We ran MACE-MPA-0 (machine-learned potential) on Ga6Hg2CdHf3 (C2/m, No. 12) and found that its bulk modulus is 98 GPa.
We ran SevenNet-0 (machine-learned potential) on trigonal K2GeF6 and found that its bulk modulus is 26 GPa.
We ran DFT (PBEsol) on Ga2Ru3V3 (R3m, No. 160) and found that its bulk modulus is 242 GPa.
We ran PET-MAD-S 1.6+D3(BJ) (machine-learned potential) on Zr2N2AtI (C2/c, No. 15) and found that its bulk modulus is 38 GPa.
When GaAl3Mn4Ge4 (I4mm, No. 107) is calculated with DFT (PBEsol), the bulk modulus is 138 GPa.
We ran r2SCAN+D3(BJ) on Bi2Te2S (C2/m, No. 12) and found that its bulk modulus is 31 GPa.
We ran DFT (PBEsol) on TaCo2NiSi5 (P3m1) and found that its bulk modulus is 190 GPa.
We ran DFT (PBEsol) on RuMnLuSi2 (I-4m2, No. 119) and found that its bulk modulus is 161 GPa.
When NiCu2O3 (Pmmn, No. 59) is calculated with MACE-MPA-0 (machine-learned potential) (remark: not the ground state), the bulk modulus is 110 GPa.
We ran MACE-MPA-0 (machine-learned potential) on Y5PtAu4 (P4/mmm) and found that its bulk modulus is 87 GPa.
We ran EAM (force field) on Ti3Mo5 (C2/m) and found that its bulk modulus is 186 GPa.
When Cu4Ag5 (R3, No. 146) is calculated with EAM (force field), the bulk modulus is 115 GPa.
We ran GFN1-xTB (tight binding) on AlGa3P2NAs (Pm, No. 6) and found that its bulk modulus is 70 GPa.
When Pd2PtHf (P4/mmm, No. 123) is calculated with PET-MAD-S 1.6 (machine-learned potential), the bulk modulus is 173 GPa.
We ran DFT (PBEsol) on TaCs2Cl4I2 (I4/mmm, No. 139) and found that its bulk modulus is 11 GPa.
When BiSnCs (P6_3mc, No. 186) is calculated with DFT (PBEsol), the bulk modulus is 21 GPa.